1. nickeline (nickel arsenide): DFT (r2SCAN) density 7.87 g/cc, decomposition energy ΔEd (compound minus competing phases) 8 meV per atom, cohesive energy (E_coh) 4.05 eV per atom, electronic density of states at the Fermi level N(EF) 0.46 per eV per atom; vs experiment: density 7.8 g/cm³ (nickeline, printed as specific gravity)
2. Ho₂NiBi₂ (P-4m2): DFT (r2SCAN) (remark: 4f moments left out) total magnetic moment per atom 0.00 μB/atom